Computed values

r2SCAN shifted to the HSE06 gap with spin–orbit coupling predicts that At1 Cl1 K2 in No. 166 has an onset of direct absorption at 1 per μm of 3.29 eV, a theoretical onset above band gap of 0.16 eV, an onset of direct absorption at 10 per μm of 5.03 eV, a direct absorption at 589 nm of 0.00 per μm and an efficiency of an ideal solar cell 0.5 μm thick by direct absorption of 2.2 %.
r2SCAN gives Hf1 Ir5 Ta4 in No. 123 a reflectance (450 nm) of 54 %, a reflectance (550 nm) of 49 %, a reflectance (633 nm) of 43 % and a reflectance (650 nm) of 41 %.
r2SCAN predicts that VNiIrGa in I-4m2 has a permittivity at 633 nm (ε1) of 14 and a permittivity at 633 nm (ε2) of 26.
r2SCAN gives La4MgPd15 in P4/mmm a mean Bader basin volume (La) of 18.0 Å³, a mean Bader basin volume (Mg) of 5.6 Å³ and a mean Bader basin volume (Pd) of 18.7 Å³.
r2SCAN predicts that Al1 Ca1 F1 O4 Si1 in No. 15 has a distance to the next valence band of 0.16 eV.
r2SCAN predicts that Ag1 S2 Sc1 in No. 166 has an electrons per atom (filled shells, Ag 4d) of 9.8, a band centre from the valence band top (filled shells, Ag 4d) of -3.36 eV, an electrons per atom (filled shells, Sc 3d) of 1.6, an electrons per atom (filled shells, S 3p) of 4.9 and a band centre from the valence band top (filled shells, S 3p) of -2.47 eV.
HSE06 gives Br4 Na1 Pu1 in No. 12 a theoretical least direct gap of 3.43 eV.
r2SCAN predicts that Sr3CaNi in Pm-3m has a plasma frequency of 3.00 eV, a rms Fermi velocity of 4.62 ×10⁵ m/s and a resistivity times mean free path of 27.1 ×10⁻¹⁶ Ω m².
r2SCAN gives Ba2BN2H in Pnma a theoretical band gap of 2.73 eV.
r2SCAN+rVV10 predicts that Cs3 Pa1 Pu2 S6 in No. 12 has a shear modulus of 23.6 GPa, a Young's modulus of 59.3 GPa, a Poisson ratio of 0.25, a density of 6.02 g/cm³, a hydrostatic bulk modulus of 40.2 GPa and a universal anisotropy index of 1.1.
r2SCAN+rVV10 predicts that La4PtSe2S in P2/m has an elastic constant (C44) of 42.5 GPa, an elastic constant (C55) of 39.8 GPa, an elastic constant (C66) of 31.2 GPa, an elastic constant (C15) of -7.7 GPa, an elastic constant (C25) of 17.2 GPa and an elastic constant (C35) of 4.3 GPa.
r2SCAN predicts that LaCu4Ag in F-43m has a colour CIELAB (L*) of 79, a colour CIELAB (a*) of -1, a colour CIELAB (b*) of 7 and a colour CIELAB (C*) of 7.
r2SCAN gives Au2 Pd1 Sr5 in No. 140 a states at the Fermi level of 0.63 per eV per atom.
r2SCAN gives La2Ag3InAl4 in P-4m2 an interband ε2 (0.5 eV) of 53, an interband ε2 (0.75 eV) of 27, an interband ε2 (1 eV) of 20, an interband ε2 (1.25 eV) of 20, an interband ε2 (1.5 eV) of 18 and an interband ε2 (2 eV) of 20.
r2SCAN shifted to the HSE06 gap gives Sr2O(SO4) in C2/m a refractive index at 589 nm (nearly perpendicular to the bc plane) of 1.67, a refractive index at 589 nm (along b) of 1.69 and a refractive index at 589 nm (at 5° from c) of 1.71.
r2SCAN gives Al1 Sc1 Y1 Zn1 in No. 216 a unscreened plasma energy of free electrons of 3.44 eV, a lowest plasmon of 13.54 eV, a sunlight absorbed by an opaque piece of 46 %, a daylight through a 10 nm film of 22 % and a mean interband ε2 from 800 to 2500 nm of 17.
r2SCAN gives C1 O1 Ti4 in No. 109 a colour CIELAB (L*) of 76, a colour CIELAB (a*) of -1, a colour CIELAB (b*) of 4 and a colour CIELAB (C*) of 4.
r2SCAN predicts that Hf3Ga3Al2 in Cmcm has a plasma frequency of 2.81 eV, a rms Fermi velocity of 4.34 ×10⁵ m/s, a resistivity times mean free path of 29.1 ×10⁻¹⁶ Ω m², a lowest plasma frequency of 2.55 eV, a highest plasma frequency of 3.03 eV and a resistivity times mean free path along best axis of 25.7 ×10⁻¹⁶ Ω m².
HSE06 gives sodalite-type Li4Al3Si3O12Cl a theoretical least direct gap of 6.94 eV and a theoretical band gap with spin-orbit coupling of 6.92 eV.
r2SCAN predicts that LiAg5F6 in C2/m has an electrons per atom (filled shells, Ag 4d) of 9.9, a band centre from the valence band top (filled shells, Ag 4d) of -1.54 eV, an electrons per atom (filled shells, F 2p) of 5.7 and a band centre from the valence band top (filled shells, F 2p) of -3.81 eV.
r2SCAN predicts that Ce1 H5 Ru1 in No. 71 has a theoretical band gap of 0.00 eV.
r2SCAN+rVV10 gives Cl5 P4 S4 Ta1 in No. 2 a cohesive energy with spin-orbit coupling of 3.71 eV/atom.
r2SCAN+rVV10 predicts that Na4 Te5 U1 in No. 87 has a field gradient Vzz (Na) of 0.47 ×10²¹ V/m², a field gradient's asymmetry (Na) of 0.60, a quadrupole coupling size (Na) of 1.19 MHz and a highest NQR line (Na) of 0.629 MHz.
r2SCAN+rVV10 predicts that Br6 Ca1 Li1 Y1 in No. 163 has an electron density of states mass of 3.4 m_e, an effective density of conduction states at 300 K of 1.6e+20 per cm³, a distance to the next conduction band of 0.00 eV, a hole mass of 1.8 m_e, a hole density of states mass of 2.6 m_e and an effective density of valence states at 300 K of 1e+20 per cm³.
r2SCAN gives Pt6GaSn in P4/mmm a permittivity at 633 nm (ε1) of 9.8 and a permittivity at 633 nm (ε2) of 48.
r2SCAN with spin–orbit coupling gives Br4 Cl2 Rb2 Se1 in No. 139 a valence spin splitting of 0.00 meV, a valence spin splitting coefficient α of 0.00 eV Å, a conduction spin splitting of 0.00 meV and a conduction spin splitting coefficient α of 0.00 eV Å.
r2SCAN predicts that Cu6GeWS8 in P63mc has a field gradient Vzz (Ge) of -0.24 ×10²¹ V/m², a field gradient's asymmetry (Ge) of 0.00, a quadrupole coupling size (Ge) of 1.13 MHz, a highest NQR line (Ge) of 0.188 MHz, a field gradient Vzz (W) of 1.96 ×10²¹ V/m² and a field gradient's asymmetry (W) of 0.00.
r2SCAN predicts that Ca2 Y1 Zn6 in No. 191 has a field gradient Vzz (Ca) of -0.60 ×10²¹ V/m², a field gradient's asymmetry (Ca) of 0.00, a quadrupole coupling size (Ca) of 0.591 MHz, a highest NQR line (Ca) of 0.127 MHz, a field gradient Vzz (Y) of -3.67 ×10²¹ V/m² and a field gradient's asymmetry (Y) of 0.00.
r2SCAN+U gives Cr1 Mg6 Mn1 O8 in No. 123 an energy of formation of -2.70 eV/atom.
r2SCAN predicts that Pd4GeSi3 in Pm has a states at the Fermi level of 0.25 per eV per atom.
r2SCAN predicts that Nd1 Pt1 Sn1 in No. 189 has a shear modulus of 53.2 GPa, a Young's modulus of 137 GPa, a Poisson ratio of 0.29, a density of 11 g/cm³, a hydrostatic bulk modulus of 110 GPa and a universal anisotropy index of 0.13.
r2SCAN gives LuRe2 in P63/mmc a colour CIELAB (L*) of 83, a colour CIELAB (a*) of 1, a colour CIELAB (b*) of 6 and a colour CIELAB (C*) of 6.